We ran r²SCAN on Ti2NiGa3 [Pmm2] and found that its reflectance (λ = 450 nm) is 47 %, its reflectance (λ = 550 nm) is 46 %, its reflectance (λ = 633 nm) is 48 % and its reflectance (λ = 650 nm) is 49 %.